[r²SCAN+rVV10] magnesium diffusion in the Cu lattice (remark: the same calculation in r2SCAN missed its lab check): energy of the substitutional Mg above the most stable state of Mg there = 0.00 eV, energy of the pair of substitutional Mg and a vacancy on Cu sites above the most stable state of Mg there = 1.11 eV
[GGA-PBEsol] Mg diffusion along the coincidence interface of Rh(111) with O-terminated α-quartz SiO2(0001), 13:4 surface unit cells, twist angle 13.9°, in-plane strain in SiO2 of -1.5% and -1.5% (remark: the same calculation in r2SCAN missed its lab check; an idealized interface; a lower state lies just beyond the searched zone): energy of the substitutional Mg above the most stable state of Mg there = 0.00 eV